Computed values

AgGeF5 in C2/c was studied in the study of doping limits (r2SCAN, against HSE06's band edges), where its n-type doping limit (E$_{CBM}$ − E$_F$) equals 1.33 eV. Within the study of doping limits (r2SCAN, against HSE06's band edges), Cu2HgGeSe2S2 in C2 is found to have an n-type doping limit (E$_{CBM}$ − E$_F$) of 0.12 eV and a p-type doping limit above the VBM of 0.02 eV. Within the study of doping limits (r2SCAN, against HSE06's band edges), tetragonal Zn$_2$AlSiPSe$_4$ in I-4, No. 82 is found to have an n-type doping limit (E$_{CBM}$ − E$_F$) of 0.95 eV. Ga5AlSb5As in P3m1 was studied in the study of doping limits (r2SCAN+rVV10, against HSE06's band edges), where its n-type doping limit (E$_{CBM}$ − E$_F$) equals -0.26 eV and its p-type doping limit above the VBM equals -0.90 eV. monoclinic Lu$_2$GeO$_5$ in C2/c, No. 15 was studied in the study of doping limits (r2SCAN, against HSE06's band edges), where its n-type doping limit (E$_{CBM}$ − E$_F$) equals 1.06 eV. Within the study of doping limits (r2SCAN+rVV10, against HSE06's band edges), monoclinic In$_7$As$_5$Te$_3$ in Cm, No. 8 is found to have an n-type doping limit (E$_{CBM}$ − E$_F$) of -0.37 eV and a p-type doping limit above the VBM of 0.81 eV. tetragonal Ag$_2$GaBSe$_4$ in I-4, No. 82 was studied in the study of doping limits (r2SCAN, against HSE06's band edges), where its n-type doping limit (E$_{CBM}$ − E$_F$) equals 1.09 eV. P2Se3 in P21/c was studied in the study of doping limits (r2SCAN+rVV10, against HSE06's band edges), where its n-type doping limit (E$_{CBM}$ − E$_F$) equals 0.34 eV. Within the study of doping limits (r2SCAN+rVV10, against HSE06's band edges), monoclinic CuP$_{15}$ in P2$_1$/m, No. 11 is found to have an n-type doping limit (E$_{CBM}$ − E$_F$) of 1.18 eV. trigonal SiN in P-3m1, No. 164 was studied in the study of doping limits (r2SCAN+rVV10, against HSE06's band edges), where its n-type doping limit (E$_{CBM}$ − E$_F$) equals -1.13 eV. rhombohedral Ca$_3$GeTe$_4$ in R3m, No. 160 was studied in the study of doping limits (r2SCAN+rVV10, against HSE06's band edges), where its n-type doping limit (E$_{CBM}$ − E$_F$) equals 0.70 eV. triclinic In$_8$Ga$_3$AlAs$_{12}$ in P1, No. 1 was studied in the study of doping limits (r2SCAN, against HSE06's band edges), where its n-type doping limit (E$_{CBM}$ − E$_F$) equals -0.93 eV and its p-type doping limit above the VBM equals -0.47 eV. tetragonal La$_2$Zn$_2$SbAsO$_2$ in P4mm, No. 99 was studied in the study of doping limits (r2SCAN, against HSE06's band edges), where its n-type doping limit (E$_{CBM}$ − E$_F$) equals 0.14 eV and its p-type doping limit above the VBM equals -0.78 eV. Within the study of doping limits (r2SCAN+rVV10, against HSE06's band edges), monoclinic BiP$_9$ in P2$_1$/m, No. 11 is found to have an n-type doping limit (E$_{CBM}$ − E$_F$) of 0.12 eV. Cu2Al2TeSe3 in C2 was studied in the study of doping limits (r2SCAN, against HSE06's band edges), where its n-type doping limit (E$_{CBM}$ − E$_F$) equals 1.04 eV and its p-type doping limit above the VBM equals 0.02 eV. Ag7PSe6 in P213 was studied in the study of doping limits (r2SCAN, against HSE06's band edges), where its n-type doping limit (E$_{CBM}$ − E$_F$) equals 0.11 eV.